Simulation summary

DFT-PBEsol run on Ni2ZrTi (space group C2/m, no. 12), periodic 2/2 multilayer finished: mean separation ⟨d⟩ between titanium and its 7 closest neighbors = 2.575 Å, mean separation ⟨d⟩ between zirconium and its 7 closest neighbors = 2.643 Å